DFT results

The O_C–S_C pair in 4H-carborundum (4H polytype, charge +1, spin 1/2, on the hexagonal site of C and the hexagonal site of C, about C1 symmetry, nucleus: Si with 3 C at 1.83 to 1.85 Å and 1 S at 2.18 Å, 3.05 Å from the atom with the most spin) was studied in PBEsol on HSE06 geometries (remark: probably depends on the cell's size; sensitive to the k-mesh), where its Voronoi spin population of the atom equals 0.055 electrons. Within rev-vdW-DF2//r2SCAN+rVV10, the etch step HCl(g) → Cl (on 2 La) + H (on 1 OH) (HCl splitting its H-Cl bond, starting over La and O) on hydroxylated hexagonal La2O3(0001), with 10.0 OH per nm² (1.20 nm² slab model) (remark: not checked against measurements; the surface has many forms, and lower ones may exist; the surface is metastable, as it has a lower form) is found to have an energy of reaction (infinitely separated reactants to product) of -1.44 eV. Within LAK with a full core hole on r2SCAN geometries, an O atom (neighbours Ga at 1.87 Å (which has 4 O), Ga at 1.96 Å (5 O), Ga at 2.00 Å (4 O), Ga at 2.25 Å (5 O); 2.92 Å from the defect) at an O vacancy (charge +2; the missing O was bonded to 3 Ga; nearest metals Ga at 2.3 Å, Ga at 2.3 Å, Ga at 2.9 Å, Ga at 3.0 Å and Zn at 3.3 Å) in a-Ga-Zn-O (cation ratio Ga:Zn = 5:1) (1 eV broadening, energies calibrated against the measured ZnO peak) (remark: not checked against measurements; a learned potential made the glass; includes a lasting rearrangement of the glass) is found to have a peak absorption cross section at the oxygen K edge (1st peak out of 2) of 1.10 Mb and an oxygen K-edge photoabsorption cross section at peak 2 of 2 of 0.75 Mb. Within optB86b-vdW on r2SCAN geometries, Au_Ta in N5Ta4 (I4/m) (remark: not checked against measurements) is found to have an Au impurity formation energy, referenced to bulk Au and bulk Ta of 6.49 eV. Within r2SCAN+rVV10, SiMe2Cl2 adsorbed on bare monoclinic HfO2(-111) (coverage 0.76 per nm², intact) (remark: not checked against measurements; at best metastable, as a reacted form is lower in r2SCAN+rVV10) is found to have a ΔE_ads (negative means binding) of -0.90 eV. Pca2₁ ZrO2 with 3.12% Y on cation sites and 1.56% Cl on anion sites (stress-free, one Zr31YO63Cl SQS, monodomain, 1 = long axis, 3 = polarization direction with fluorite as the nonpolar reference) was studied in PBEsol (remark: not checked against measurements), where its d33 equals -2.8 pm/V, its d31 equals -2.5 pm/V, its d32 equals -3.1 pm/V, its d15 equals -3.4 pm/V, its d24 equals 9.2 pm/V and its d33,f piezo coefficient of a clamped thin film (c-axis direction) equals -4.61 pm/V. Within r2SCAN on HSE06 geometries, the C_Si–Hf_Si pair in α-quartz silicon(IV) oxide (P3_221) (charge +1, spin 1/2, about C1 symmetry, nucleus: O with 2 Si at 1.60 to 1.62 Å, 2.52 Å from the atom with the most spin) (remark: in a test radical the isotropic part was over 25% off the all-electron value) is found to have a ¹⁷O Fermi contact term of -6.14 MHz and an anisotropic ¹⁷O hyperfine coupling constant b (A∥ = a + 2b) of -14.9 MHz. Within r2SCAN, the O atom (of those within 4 Å) whose 1s level changes most at an O vacancy holding two H (charge 0) in a-InGaZnO (In:Ga:Zn = 1:4:1) (remark: such values missed their lab check; a learned potential made the glass; some sites include a lasting rearrangement of the glass) is found to have a mean magnitude of the ¹⁷O quadrupolar coupling constant C_Q over 8 sites of 3.43 MHz, a minimum absolute nuclear quadrupole coupling constant C_Q of oxygen-17 among 8 sites of 1.15 MHz, a largest absolute ¹⁷O quadrupole coupling constant C_Q among 8 sites of 6.31 MHz and a 1σ spread in the magnitude of C_Q(¹⁷O) across 8 sites of 1.60 MHz. Within HSE06, the C_B–Mg_B pair in h-boron nitride (P6_3/mmc) (at the measured lattice, charge -1, spin 1/2, about C1 symmetry, nucleus: B with 3 N at 1.43 to 1.44 Å, 2.47 Å from the atom with the most spin) (remark: this charge is never the stable one; in a test radical the isotropic part was over 25% off the all-electron value) is found to have an isotropic ¹¹B hyperfine coupling constant of 1.67 MHz and a ¹¹B anisotropic hyperfine constant b (A∥ = a + 2b) of 1.42 MHz. Within LDA, an SnS-type monolayer of SnSiSeTe (Si and Se above, Sn and Te below) (in a form with no polar shift, on the polar form's lattice) (remark: not checked against measurements; the gap closes away from the polar form, so it's sensitive to the k-mesh) is found to have a relative energy (polar phase set to zero) of 308.45 meV per 4-atom cell. Within ωB97M-V/SMD//B3LYP-D4, the aqueous cleavage of the Si-Cl bond of Si(SiH3)3-Cl (a cluster model of silicon after a halogen's etch) by water (1 further explicit water, in pure water, direct path with no adduct) (remark: this method missed its lab check; the change with temperature is unreliable; rough, as its top isn't a saddle; a lower path may exist) is found to have a Δ‡G at 80 °C (greatest increase from the reactants or any preceding local minimum) of 92.0 kJ mol⁻¹, a lg(k/s⁻¹) per bond from Eyring theory in pure H2O at 80 °C of -0.7, a Δ‡G at 160 °C (greatest increase from the reactants or any preceding local minimum) of 103.2 kJ mol⁻¹ and a lg(k/s⁻¹) per bond from Eyring theory in pure H2O at 160 °C of 0.5. Within ωB97X-D3(BJ), the transition state of the gas-phase ligand exchange Pt(MeCp)(CH3)3 + Al(C2H5)3 → Pt(C2H5)(MeCp)(CH3)2 + Al(C2H5)2(CH3) (singlet pathway, elementary step 1 of 2) is found to have an imaginary frequency magnitude of 100 cm^-1, a length of the additional Pt-Al bond between the two reactants of 2.98 Å, a Mayer bond order for the additional inter-reactant Pt-Al bond of 0.13 and a q_Hirshfeld (first reactant fragment) of 0.22 e.